DFT results

Ni5Mn2O8 in Immm / DFT-r2SCAN (remark: the magnetic order is undecided) / maximum on-site magnetic moment 4.04 μ_B / net magnetization 0.00 T / energetic preference for ferromagnetism over the lowest-lying alternative ordering -135 meV per magnetic atom
Mg2TiVRh4 in Fd-3m / DFT-PBEsol / formation energy from the elements -0.56 eV/atom
Fe4Pt5(301) slab in I4/mmm / RPBE / RPBE ΔE_ads(*O) 0.30 eV / ΔE_ads(CO) at the RPBE level -1.23 eV / energy of adsorption of O minus that of CO using the Hammer–Hansen–Nørskov revised PBE (RPBE) functional 1.52 eV
HgZnSi2As4 in I-4 / DD-RSH-CAM with spin-orbit coupling / calculated E_gap 1.40 eV